Crystal; System; Theory; Remark; Result
interstitial hydrogen near the interface between GeO2 and Ge(110); on the a-GeO2 side, 5.6 Å from interface 2, bonds to O: 1 at charge +1, 1 at charge -1; hybrid DFT (HSE06); "one site in one model; its rebonding leaves an atom further out short of a bond; the H stays a proton, with its electrons on the stack's own atoms; this method missed its lab check"; "defect level (+1/-1) above E_V of germanium 0.59 eV; trap depth below the Ge conduction band, +1/-1 transition 0.07 eV; ε(+1/-1) − E_VBM, a-GeO2 3.90 eV; energy from the +1/-1 transition level up to the amorphous GeO2 CBM 1.28 eV"
oxygen vacancy (V_O) in the vicinity of the SiO2/Ge(001) interface; 2.8 Å from interface 2 in a-SiO2, coordinated by 2 Si; DFT (r2SCAN); "one site in one model; one charge is only metastable; not converged with the cell's size; the same calculation in HSE06 missed its lab check"; "defect level (+2/+1) above E_V of germanium -0.55 eV; defect level (+2/0) above E_V of germanium -1.24 eV"
a Ge vacancy near the interface of HfO2 on Ge(001); 4.7 Å into the Ge from interface 1, the upper (001) face of Ge against HfO2, at a site bonded to 4 Ge; TASK; "one site in one model; not converged with the cell's size; the same calculation in HSE06 missed its lab check"; "defect level (0/-1) above E_V of germanium 0.38 eV; defect level (-1/-2) above E_V of germanium 0.19 eV"